Calculated properties

| Crystal | System | Functional | Remark | Result |
|---|---|---|---|---|
| amorphous SiO2 with 4.1 OH per nm² | tetrakis(dimethylamido)hafnium adsorbed on a full inhibitor layer of 1,3-dimethylimidazol-2-ylidene (bound by IMe + H* → C5H9N2*; 0.7 per nm²), 1.45 nm² cell | transition-state theory on rev-vdW-DF2//r2SCAN+rVV10 | not checked against measurements; one patch of a glass that a learned potential made; the slab has a lower form; with estimated vibrations | activation energy for molecular desorption from the Arrhenius equation at 250 °C 1.02 eV; log10 of the rate constant for non-dissociative desorption in s⁻¹ at 150 °C 10.1; log10 of the rate constant for non-dissociative desorption in s⁻¹ at 250 °C 12.4 |
| a-Si3N4 with 4.3 NH2/nm² and 4.3 NH/nm² | (2,4-dimethylpentadienyl)(ethylcyclopentadienyl)ruthenium adsorbed on a full inhibitor layer of acetylacetone (enol) (bound by Hacac + NH2* → C5H7O2* + NH3; 3.4 per nm²), less one molecule per cell,, simulation cell cross-section 1.16 nm² | transition-state theory on rev-vdW-DF2//r2SCAN+rVV10 | not checked against measurements; crowded by its periodic images; one patch of a glass that a learned potential made; the slab has a lower form; with estimated vibrations | activation energy for molecular desorption from the Arrhenius equation at 250 °C 0.68 eV; log10 of the rate constant for non-dissociative desorption in s⁻¹ at 150 °C 10.8; log10 of the rate constant for non-dissociative desorption in s⁻¹ at 250 °C 12.4 |
| OH-terminated amorphous HfO2 (6.7 OH nm⁻²) | MoO2Br2 adsorbed, simulation cell cross-section 1.19 nm² | transition-state theory on HSE06-D3(BJ)//r2SCAN+rVV10 | not checked against measurements; one patch of a glass that a learned potential made | activation energy for molecular desorption from the Arrhenius equation at 250 °C 1.94 eV; log10 of the rate constant for non-dissociative desorption in s⁻¹ at 150 °C -4.8; log10 of the rate constant for non-dissociative desorption in s⁻¹ at 250 °C -0.3; log10 of the rate constant for non-dissociative desorption in s⁻¹ at 350 °C 2.7; log10 of the rate constant for non-dissociative desorption in s⁻¹ at 450 °C 4.8 |
| bare W(110) | tetrakis(dimethylamido)hafnium adsorbed on a full inhibitor layer of aniline (bound by aniline → C6H6N* + ½ H2; 2.0 per nm²), 1.48 nm² cell | transition-state theory on rev-vdW-DF2//r2SCAN+rVV10 | not checked against measurements; its electronic state is in doubt; with estimated vibrations | activation energy for molecular desorption from the Arrhenius equation at 250 °C 0.73 eV; log10 of the rate constant for non-dissociative desorption in s⁻¹ at 150 °C 10.4; log10 of the rate constant for non-dissociative desorption in s⁻¹ at 250 °C 12.0 |
| amorphous Al2O3 with 7.2 OH per nm² | MoO2Br2 adsorbed on a full inhibitor layer of (dimethylamino)trimethylsilane (bound by SiMe3(NMe2) + H* → SiC3H9* + C2H7N; 2.7 per nm²), less one molecule per cell,, 1.11 nm² cell | transition-state theory on optB88-vdW//r2SCAN+rVV10 | not checked against measurements; one patch of a glass that a learned potential made; the slab has a lower form; with estimated vibrations | activation energy for molecular desorption from the Arrhenius equation at 400 °C 1.47 eV; log10 of the rate constant for non-dissociative desorption in s⁻¹ at 250 °C 3.2; log10 of the rate constant for non-dissociative desorption in s⁻¹ at 400 °C 6.4; log10 of the rate constant for non-dissociative desorption in s⁻¹ at 550 °C 8.4 |